First-principles data

aqueous-phase [Ge(OH)(H2O)3]+, disphenoidal, singlet
functional: B3LYP-D4/C-PCM with no outer waters
length of the Ge–O(H) bond: 1.835 Å
shortest Ge–O(water) distance: 2.168 Å
maximum Ge–O(water) bond length: 2.410 Å